crystal; symmetry; functional; remark; result
YRhZn2Cd2; Imm2; r2SCAN; doubtful: the cell and its end members may not have kept one structure; mixing energy relative to YRhZn4 and YRhCd4 in the F-43m structure 41.23 meV atom⁻¹
IrPt7Ni2; Cm, monoclinic; PBEsol; -; magnetization M 0.2 Bohr magnetons per atom